Simulation summary

Formula; Symmetry; Method; Optical absorption per unit volume of a small spherical particle in water between 400 and 700 nm [μm²/μm³]; Optical absorption per unit volume of a small spherical particle in water between 700 and 1350 nm [μm²/μm³]
LaC2; C2/c; r2SCAN; 50; 6.8
Ba2Pt3Ga; Pmm2; r2SCAN; 15; 6.7
ZnCu3Pd4; I4/mmm; r2SCAN; 19; 5.0
Rh6WV; P4/mmm; r2SCAN; 6.0; 2.1
Zr6SbN; R-3; r2SCAN; 13; 4.7
Ga11ZnHf4; P4mm; r2SCAN; 8.3; 3.6
Sr2CuIn; Amm2; r2SCAN; 38; 8.1
GaAu3Cu3; P6_3/m; r2SCAN; 24; 1.9
Co3Ni3Te8; R-3m; r2SCAN; 18; 5.7
Pt3MgBa2Sb4; P-4m2; r²SCAN+rVV10; 18; 9.9
Fe2IrGa; P4/mmm; r2SCAN; 15; 3.7
Zr4Ag3Au; P4mm; r2SCAN; 12; 4.2